Calculated properties

MACE-MPA-0 (machine-learned potential) predicts that ordered CsSnCl₂.₅I₀.₅ (space group No. 38) has a lowest optical phonon frequency at Γ (imaginary shown as negative) of -80.71 cm-1. HSE06 gives VTiCN (space group R3m) (at 5 GPa) a density of electronic states g(E) within roughly 0.2 eV on either side of the Fermi level of 0.292 states/eV per atom and an average Fermi velocity of 5.817 10⁵ m/s.